We ran r2SCAN on Pd [Fm-3m] and found that its density of states within about 0.2 eV of the Fermi level is 2.073 states/eV per atom and its mean Fermi velocity is 2.919 10⁵ m/s.
We ran PBE on Cu2InGaSe4 [I-4] (+1% biaxial strain in the (001) plane) and found that its theoretical band gap is 0.00 eV.
We ran PBE+D3(BJ) on trigonal MgSnN2 [P3m1] and found that its volume is 14.0 Å³ per atom.
We ran PBE on rhombohedral Cs2Sc2SO3 [R-3m] and found that its formation energy is -2.43 eV per atom.
We ran PBE0@PBE on monoclinic Ge7Si9 [Pm] and found that its theoretical smallest direct gap is 1.764 eV.
We ran PET-OMAD-S (machine-learned potential) on rhombohedral TaNb4C5 [R-3m] and found that its shear modulus (Hill average) is 138.6 GPa, its Young's modulus (Hill average) is 356.0 GPa, its elastic constant C11 is 452.9 GPa, its elastic constant C12 is 169.2 GPa, its elastic constant C13 is 205.2 GPa and its elastic constant C33 is 411.6 GPa.
When an isolated sheet of NdLaBr4 is calculated with PBEsol, the work function is 3.84 eV.
We ran PBE on tetragonal HfTiN2 [P4/mmm] (+0.8% uniaxial strain along [110]) (remark: without LO-TO splitting) and found that its highest zone-center phonon is 549 cm⁻¹.